Q: What does PBEsol give for GaIn3As3Sb (Pm)?
A: The V/N is 28 Å³/atom.

Q: What does PET-MAD-S 1.6+D3(BJ) (machine-learned potential) give for CdBeSe2 (Cm) (under 1 GPa)?
A: The V/N is 22 Å³/atom.

Q: What does HSE06 give for Ti3GeN4O2 (P1)?
A: The V/N is 16 Å³/atom.

Q: What does LDA give for NiMoGe2 (P4mm)?
A: The V/N is 15 Å³/atom.

Q: What does PET-MAD-S 1.6 (machine-learned potential) give for KCsSb2STe2Se (P1)?
A: The V/N is 40 Å³/atom.

Q: What does r²SCAN+D3(BJ)-ATM give for TaRb2FrO4 (I-42m)?
A: The V/N is 24 Å³/atom.

Task: estimate the B3LYP result for BeHgCd2S4 (R3m).
Answer: V/N 24 Å³/atom

Q: What does PET-OMat-S (machine-learned potential) give for MoNb2W6Ta3 (Immm)?
A: The V/N is 17 Å³/atom.